Q: What does PBEsol give for a (0 1 0)-oriented surface of ordered Si0.5Ge0.5 in Imm2 (12.9 Å film, hydrogen-capped)?
A: The distance between the film's outermost nuclei other than H is 10.46 Å and the shortest distance between two atoms other than H is 2.339 Å.